Computed values

When Mg₂Ni₂Si₃ [C2/m] (+2% uniaxial strain along [100]) is calculated with TM, the density of states within about 0.2 eV of the Fermi level is 0.301 states/eV per atom.
We ran DFT-r2SCAN on Pd₆BiTe₂ [I4mm] and found that its density of states within about 0.2 eV of the Fermi level is 0.517 states/eV per atom.
When FeSn4 [P4/mcc] (+1.5% biaxial strain in the (001) plane, other dimensions held) is calculated with DFT-PBEsol (remark: doubtful), the density of states within about 0.2 eV of the Fermi level is 0.465 states/eV per atom.
When Co₇Ni [P-6m2] is calculated with DFT-r2SCAN, the density of states within about 0.2 eV of the Fermi level is 0.761 states/eV per atom, the spin polarisation near the Fermi level is -67.99 % and the largest spin moment on one atom is 1.852 μB.
We ran DFT-HSE06 on SrPbBi₂ [P4/mmm] and found that its density of states within about 0.2 eV of the Fermi level is 0.518 states/eV per atom and its mean Fermi velocity is 7.500 10⁵ m/s.
When Mg₂Sc₆O [Fm-3m] is calculated with AM05, the density of states within about 0.2 eV of the Fermi level is 1.091 states/eV per atom.
When MnAu₅ [Cmmm] is calculated with DFT (LDA), the density of states within about 0.2 eV of the Fermi level is 0.422 states/eV per atom, the spin polarisation near the Fermi level is -26.01 % and the largest spin moment on one atom is 3.929 μB.
When Ru8Si [I4/mmm] (+2.4% uniaxial strain along [110]) is calculated with v2-sregTM, the density of states within about 0.2 eV of the Fermi level is 0.950 states/eV per atom.
We ran TM on MnFeS2 [P-4m2] (-1% biaxial strain in the (001) plane) (remark: not the ground state; doubtful) and found that its density of states within about 0.2 eV of the Fermi level is 0.446 states/eV per atom, its mean Fermi velocity is 1.139 10⁵ m/s, its spin polarisation near the Fermi level is 41.67 % and its largest spin moment on one atom is 2.896 μB.
When FeCoNi₂ [I4/mmm] (-2.4% biaxial strain in the (001) plane) is calculated with optPBE-vdW, the density of states within about 0.2 eV of the Fermi level is 0.607 states/eV per atom, the mean Fermi velocity is 3.660 10⁵ m/s, the spin polarisation near the Fermi level is -44.36 %, the largest spin moment on one atom is 2.682 μB, the energy relative to the unstrained cell is 13.92 meV/atom and the mean in-plane stress, positive in tension is -8.599 GPa.
When ordered Sn₀.₅Ge₃.₅C [I-4m2] is calculated with DFT (LDA), the density of states within about 0.2 eV of the Fermi level is 0.188 states/eV per atom.
We ran DFT-PBEsol on NiSe₂ [C2/m] (+1.2% biaxial strain in the (001) plane) and found that its density of states within about 0.2 eV of the Fermi level is 0.543 states/eV per atom, its energy relative to the unstrained cell is 2.555 meV/atom and its mean in-plane stress, positive in tension is 1.936 GPa.
When Mo₅Pd [P4/mmm] is calculated with WC, the density of states within about 0.2 eV of the Fermi level is 1.063 states/eV per atom.
When CoPd2CuSn4 [P3m1] is calculated with MVS, the density of states within about 0.2 eV of the Fermi level is 0.542 states/eV per atom.
When CaRh3Ge2 [P6/mmm] (-2% uniaxial strain along [0001]) is calculated with DFT-PBEsol (remark: doubtful: the k-mesh, or the interpolation on it, may be too coarse), the density of states within about 0.2 eV of the Fermi level is 0.309 states/eV per atom.
We ran DFT (LDA) on Mo₄Re [I4/m] and found that its density of states within about 0.2 eV of the Fermi level is 0.853 states/eV per atom.
When Ti2CoCu [P4/mmm] (on the lattice of Ti2CoAu) is calculated with optB88-vdW, the density of states within about 0.2 eV of the Fermi level is 1.369 states/eV per atom, the mean Fermi velocity is 2.162 10⁵ m/s, the spin polarisation near the Fermi level is 22.35 % and the largest spin moment on one atom is 0.604 μB.
We ran vdW-DF2 on orthorhombic NiGe [Pnma] (+0.75% shear strain between [010] and [100]) and found that its density of states within about 0.2 eV of the Fermi level is 0.324 states/eV per atom.
We ran SOGGA11 on BaSn₂ [P6/mmm] and found that its density of states within about 0.2 eV of the Fermi level is 0.598 states/eV per atom, its elastic constant C11 is 40.61 GPa, its elastic constant C12 is 45.52 GPa, its elastic constant C13 is 9.18 GPa, its elastic constant C33 is 32.68 GPa and its elastic constant C44 is 15.23 GPa.
When PdTi [Pm-3m] (at 16 GPa) is calculated with MS2, the density of states within about 0.2 eV of the Fermi level is 1.300 states/eV per atom and the mean Fermi velocity is 4.088 10⁵ m/s.
When Ta₂Ir₃Co₃ [Pm] (on the lattice of Mo2Ir3Co3) is calculated with MS2 (remark: doubtful: the cells may be in different spin or electronic states, so their differences needn't come from the stated change), the density of states within about 0.2 eV of the Fermi level is 0.575 states/eV per atom.
When Y₄Pb₅Ge [C2/m] is calculated with BEEF-vdW, the density of states within about 0.2 eV of the Fermi level is 0.525 states/eV per atom.
When CoPd₂ [I4/mmm] is calculated with DFT-r2SCAN, the density of states within about 0.2 eV of the Fermi level is 0.713 states/eV per atom, the mean Fermi velocity is 4.591 10⁵ m/s, the spin polarisation near the Fermi level is -59.90 %, the shear modulus (Hill average) is 68.62 GPa, the Young's modulus (Hill average) is 181.6 GPa and the elastic constant C11 is 307.2 GPa.
We ran r²SCAN+rVV10 on TiSi [P213] (on the lattice of MnSi) and found that its density of states within about 0.2 eV of the Fermi level is 0.676 states/eV per atom.